Simulation summary

Calculations on D019 Fe3Ge (10-10) in P63/mmc, #194 (film thickness 13.1 Å) with HSE yield a calculated band gap of 0.00 eV. Calculations on CoPSe in Pbca with HSE yield a K_0 of 137 GPa. Calculations on Sn3Mn2O8 (100) in C2/m, #12 (film thickness 10.0 Å) with HSE12s (remark: doubtful: this k-mesh is coarse for a metal) yield an electron affinity (EA) of 3.24 eV. Calculations on Cr substituting for W in ZnWF6 in R-3 (1 in 4) with GGA-PBEsol yield an electronic density of states near the Fermi level (within about 0.4 eV) of 0.368 states/eV per atom, a spin polarization P close to the Fermi level of 98.73 %, a total spin magnetic moment of the cell of 8 Bohr magnetons and a maximum spin magnetic moment on a single atom of 2.536 Bohr magnetons. Calculations on neutral interstitial indium (In_i) in BiIn2Ag9 in P4/mmm, #123 (24-atom supercell, elemental reference states) with r2SCAN+SOC (remark: doubtful: it includes the strain energy of another functional's geometry) yield an energy of formation of 1.78 eV. Calculations on the (010) surface of Ca2PdCuAl4 in Amm2 (10.4 Å film) with r2SCAN+SOC yield an electronic density of states near the Fermi level (within about 0.2 eV) of 0.474 states/eV per atom. Calculations on manganese replacing copper (Mn_Cu) in ZrCuP2 in P4/nmm, #129 (1/8 substitution) with HSE yield an electronic density of states near the Fermi level (within about 0.4 eV) of 0.244 states/eV per atom, a spin polarization P close to the Fermi level of -9.54 %, a total spin magnetic moment of the cell of 3.543 Bohr magnetons and a maximum spin magnetic moment on a single atom of 3.806 Bohr magnetons. Calculations on HgMnRb2Cl6 in R-3, #148 with MACE-MPA-0 (machine-learned potential) (remark: not the ground state) yield a formation enthalpy of -1.43 eV atom⁻¹.